{"compound": "monoclinic C7H3F2N", "space_group": "P2_1/m, #11", "system": "at p = 4 GPa", "method": "r²SCAN+D3(BJ)", "a [angstrom]": 3.415, "b [angstrom]": 7.259, "unit cell dimension c [angstrom]": 9.850, "volumetric mass density [g cm⁻³]": 1.892, "average nearest-neighbor distance ⟨d_NN⟩ [angstrom]": 1.193, "shortest N–neighbor distance in the first coordination shell [angstrom]": 1.155}
{"compound": "1T-hafnium ditelluride", "system": "(0001) biaxial strain, ε = -3.6%", "method": "rev-vdW-DF2", "density of states within about 0.2 eV of the Fermi energy [states/eV per atom]": 0.321, "average v_F [10⁵ m/s]": 5.760, "elastic strain energy [meV atom⁻¹]": 21.15, "average in-plane stress (tensile positive) [GPa]": -3.160}
{"compound": "monoclinic ordered Hg0.6Zn0.4Se", "space_group": "Cm, #8", "method": "GGA-PBEsol", "calculated E_g [eV]": 0.00}
{"compound": "Pt4Ag3", "space_group": "I4/mmm", "method": "vdW-DF-cx", "remark": "doubtful: it includes the strain energy of another functional's geometry", "heat of formation [eV atom⁻¹]": 0.02}
{"compound": "monoclinic NbSn2Se6", "space_group": "C2/m, #12", "system": "at p = 0.5 GPa", "method": "r²SCAN+D3(BJ)", "cell volume per atom [A^3/atom]": 24.9}
{"compound": "orthorhombic LaPdZn2Si", "space_group": "Imm2, #44", "method": "r²SCAN", "cell volume per atom [A^3/atom]": 18.8}
{"compound": "rhombohedral Mo5Al2C2N", "space_group": "R-3m, #166", "system": "at p = 15 GPa", "method": "MS2", "density of states within about 0.2 eV of the Fermi energy [states/eV per atom]": 0.838}
{"compound": "hexagonal silver aluminate (AgAlO2)", "space_group": "P6_3/mmc, #194", "method": "rMGGAC", "electron effective mass [m_e]": 0.53}
{"compound": "tetragonal Li2YbErF8", "space_group": "I-4, #82", "method": "GGA-PBEsol", "volumetric mass density [g cm⁻³]": 6.092, "average nearest-neighbor distance ⟨d_NN⟩ [angstrom]": 1.946, "a [angstrom]": 5.121, "unit cell dimension c [angstrom]": 10.52, "mean Er-site bond distance (CN = 8) [angstrom]": 2.255}
{"compound": "trigonal NaLiZnO2", "space_group": "P3m1, #156", "method": "HSE06", "a [angstrom]": 3.283, "unit cell dimension c [angstrom]": 5.822, "volumetric mass density [g cm⁻³]": 3.891, "average nearest-neighbor distance ⟨d_NN⟩ [angstrom]": 2.048, "shortest O–neighbor distance in the first coordination shell [angstrom]": 1.914, "distance from oxygen to the furthest atom in its first coordination sphere [angstrom]": 2.015}
{"compound": "monoclinic CdSnBe2Te4", "space_group": "C2, #5", "method": "PET-MAD-S 1.6 (machine-learned potential)", "cell volume per atom [A^3/atom]": 28.9}
{"compound": "CIn4Cl6O", "space_group": "R3m", "method": "r²SCAN+D3(BJ)", "electron effective mass [m_e]": 1.39}
{"compound": "hexagonal Sc2S", "space_group": "P6_3mc, #186", "system": "at p = 1 GPa", "method": "r²SCAN", "cell volume per atom [A^3/atom]": 20.5}
{"compound": "tetragonal Rb2CaMgAs2", "space_group": "P-4m2, #115", "method": "GGA-PBEsol", "remark": "without LO-TO splitting", "highest Γ-point phonon frequency [1/cm]": 247}
{"compound": "tetragonal strontium molybdate (SrMoO4)", "space_group": "I4_1/amd, #141", "method": "r²SCAN-L", "electron effective mass [m_e]": 1.29}
{"compound": "MgCdZn2Te4", "space_group": "I-4m2", "method": "r²SCAN", "heat of formation [eV atom⁻¹]": -0.43}